DFT results

Within LAK with a full core hole on r²SCAN geometries, an O atom (neighbours Ga at 1.79 Å (which has 4 O), Zn at 1.94 Å (5 O), Ga at 1.97 Å (6 O)) in amorphous ternary oxide containing gallium and zinc in a mole ratio of 5 to 1 (defect-free, melt-quenched sample 3, broadened by 1 eV, energy scale aligned to the experimental peak of ZnO) (remark: such values missed their lab check; a learned potential made the glass) is found to have an energy of the 5th of 5 peaks in the oxygen K-edge X-ray absorption spectrum of 547.0 eV.
Within r²SCAN+rVV10, polar o-ZrO2 with 6.25% of the cations replaced by Sn (biaxially strained (+2%) (001) film, single Zr30Sn2O64 SQS, coherent polarization reversal, O-crossing path through Pbcm (cation planes traversed)) (remark: this method missed its lab check; real films switch at far lower fields) is found to have an intrinsic coercive field from the maximum slope of the switching path, forward of 13.4 MV/cm and an intrinsic coercive field for backward switching, from the steepest slope of the energy path of 13.4 MV/cm.
A Ti atom (bonded to 4 Br, and to 4 Rh of the surface) of intact adsorbed TiBr4 on bare Rh(111) (coverage 1.01 per nm²) was studied in RPBE ΔSCF on r²SCAN+rVV10 geometries (remark: its lab check passed, but had no case like this; partly dissociated, with a bond stretched by over 18%; its calibration, in a metal, may not carry over; less sure for a transition metal in a compound), where its Ti 2p3/2 core-level binding energy relative to EF (calibrated against one experimental peak) equals 454.63 eV.
A Hf atom (bonded to 6 O at 2.00 to 2.21 Å; 3.8 Å from the defect's centre; 5.6 Å into the amorphous HfO2 from the interface) at an O vacancy (charge 0; 6.6 Å into the amorphous HfO2 from the interface) in a stack of HfO2/Si(001) was studied in r²SCAN ΔSCF on HSE06 geometries (remark: atoms' shifts narrowly missed their lab check; one small model of the interface; the frozen core made Hf's shifts 21% too large in test molecules), where its ΔBE(Hf 4f) vs. the interior mean of defect-free amorphous HfO2 equals -0.42 eV.
An ordered monolayer of the alkyne C20H38 (R-C≡CH → RCC* + ½ H2, R = octadecyl) on bare Al(111) (3.63 molecules per nm², 1 per cell) was studied in r²SCAN+rVV10 on rev-vdW-DF2 geometries (remark: this kind of calculation missed its lab check; such changes were mostly too negative; a thicker slab binds a little more weakly), where its ΔWF upon coating equals -1.31 eV.
Within r²SCAN with HSE06 band edges, a Mo_i center in ordered In0.25Al0.75P (P-43m) (atomically ordered alloy) (remark: a lower state may be missing; a further charge may be stable) is found to have a lower limit of the stable charge states of 0.00 e.
Within LAK on r²SCAN geometries, an O atom (bonded to 1 In and 2 Ga at 1.83 to 2.08 Å) in amorphous 1:4:1 indium-gallium-zinc oxide (quenched, defect-free, sample ID 7) (remark: such values missed their lab check; a learned potential made the glass) is found to have a nuclear quadrupole coupling constant C_Q of ¹⁷O of 4.69 MHz.
Zn occupying one In site near the interface between (001)-oriented bixbyite In2O3 and an amorphous Al2O3 overlayer (in the bixbyite In2O3 region, d = 3.9 Å from interface 1) was studied in HISS (remark: one site in one model; a metastable level in HSE06; involves a charge at which the stack's own anions bond to each other; the same calculation in HSE06 missed its lab check), where its +1/0 transition level above the VBM of bixbyite In2O3 equals 1.37 eV.
P on Si's site near the interface of nitrided SiO2 on the polar faces of 4H-SiC (3.3 Å into 4H-SiC from interface 1, Si face (0001) of 4H-SiC against nitrided SiO2) was studied in HISS (remark: one site in one model; shallow levels aren't counted), where its equilibrium defect charge at EF − EV = 0, referenced to the 4H-SiC valence band equals 1 e and its most stable charge state when EF lies at the CBM of 4H-SiC equals -1 e.
Within DFT-HSE06, a K_i center in ordered AlSb0.5As0.5 (P-4m2) (ordered compound, μi set to the pure elements) (remark: a lower state may be missing; not checked against measurements) is found to have a formation energy with the Fermi level at midgap of 1.82 eV, a q minimizing the formation energy E_f(q) at EF = Eg/2 above the VBM of 1 e and a formation energy in the +1 charge state with the Fermi level at the valence band maximum of 1.15 eV.
CH3CH(CH3)OH* dissociation to CH3C(CH3)OH* + H* on CO/Mo(110) with 10.7 CO species/nm² (supercell area of 1.12 nm²) was studied in harmonic transition-state theory on r²SCAN+rVV10//rev-vdW-DF2 (remark: the same calculation in rev-vdW-DF2 missed its lab check on clean surfaces' barriers; the barrier may be too high, as the path starts above the reactants' lowest state; the layer rearranges into a higher form than its reference, and a lower one may exist; the barrier may be too low, as DFT didn't follow the whole path; may be too fast, as any rise to the separated fragments isn't counted), where its base-10 logarithm of the forward reaction rate constant in s⁻¹ at 200 °C equals -0.8, its base-10 logarithm of the forward reaction rate constant in s⁻¹ at 300 °C equals 1.2, its base-10 logarithm of the forward reaction rate constant in s⁻¹ at 400 °C equals 2.6 and its log10(reaction probability per collision from the gas) at 300 °C, site blocking by the layer ignored equals -12.6.
Within PBEsol on r²SCAN+rVV10 geometries, a wurtzite Al0.67Sc0.33N(0001) film sandwiched between Ti-terminated TiN(111) electrodes under short-circuit conditions (8 cation planes thick, ordered alloy with zigzag chains of the rarer cation, rock-salt TiN strained to fit the film, abrupt single-domain model, polarized from bottom to top, with one added N atom in the bottom electrode, one per 55 Å², neutral cell) (remark: not checked against measurements; the electrode is strained by up to 5.6%; an electrode reconstructed; the added atom left the layer that it was put in) is found to have an uncorrected formation energy of the extra N referenced to N2 at 0 K of 5.07 eV.